First-principles data

- clean Si(001)-2×1, with one Ge atom in the nearest like top site that isn't bonded to the site, reaction SiH3CH3(g) → SiH2CH3* + H* (dissociative adsorption) at the two atoms of one dimer (bare Si and bare Si), 2.36 nm² cell: RPBE//r2SCAN+rVV10 (remark: not checked against measurements) adsorption energy prior to reaction, negative for binding 0.04 eV, product energy referenced to the separated reactants -1.63 eV
- fluorinated monoclinic ZrO2(-111), with 18.0 F per nm², reaction Zr* + 4 F* → Zr vacancy + ZrF4(g) at a top Zr atom (originally bonded to already come out onto the surface, 6.4 Å from its site, and has 6 F), in a rebuilt form of the surface, 1.33 nm² cell: HSE06-D3(BJ)//r2SCAN+rVV10 (remark: not checked against measurements; the surface has many rebuilt forms, and lower ones may exist; the surface is metastable, as it has a lower form) energy to desorb the etch product 2.46 eV
- adsorbed C atom on CoSi(100) with mixed Co–Si termination: RPBE//rev-vdW-DF2 (remark: the same calculation in rev-vdW-DF2 missed its lab check; the surface itself rearranges) E_form using CH4 gas and H2 gas as references 3.09 eV
- quartz (SiO2) [P3221], defect pair of a hafnium dopant on a silicon site and an oxygen vacancy (Hf_{Si}–V_{O}), spin state with total moment 0 μB for defect charge +2 and 1 μB for defect charge +1, metastable form of the defect at charge +2: HISS (remark: one charge is never the lowest (negative U); such values missed their lab check) Eem^vert (e⁻ capture, initial q = +2) 3.07 eV, E_opt (vertical), hole photoionization to the valence band from charge +2 5.90 eV
- the reaction SiClI2* → SiClI* + I* on Si-terminated TiSi(210) (axes b < c < a): harmonic transition-state theory on rev-vdW-DF2 (remark: this method missed its lab check on barriers; no saddle, as the path falls straight to the products) 200 °C forward rate constant, log10(k/s⁻¹) 13.0, 300 °C forward rate constant, log10(k/s⁻¹) 13.1, 400 °C forward rate constant, log10(k/s⁻¹) 13.1, log10 of the reverse rate constant in s⁻¹ at 300 °C, per site at unit coverages 11.5
- the reaction Ru(tmm)(CO)3* → Ru(CH2C(CH)CH2)(CO)3* + H* on Ru(0001) precovered with 7.5 H per nm², 1.59 nm² cell, tmm: trimethylenemethane: harmonic transition-state theory on RPBE//rev-vdW-DF2 (remark: may be too fast, as any rise to the separated fragments isn't counted) log10(reaction probability per collision from the gas) at 300 °C, site blocking by the layer ignored -0.4
- Al(C2H5)2(EtCp) adsorbed on Al-terminated RuAl(100): rev-vdW-DF2 (remark: this method missed its lab check) adsorption energy E_ads (negative = bound) -1.78 eV, formation energy (reference species: Al(s), CH4(g), H2(g)) 7.95 eV
- two-atom system of uncharged B and Sb in free space, positive sign corresponds to δ+ on Sb, lowest electronic state obtained: scalar-relativistic r2SCAN μ(R = 0.4 Å) -1.61 D, μ(R = 0.45 Å) -1.84 D, μ(R = 0.5 Å) -1.32 D, μ(R = 0.6 Å) -0.59 D, μ(R = 0.7 Å) -0.04 D, μ(R = 0.8 Å) 0.49 D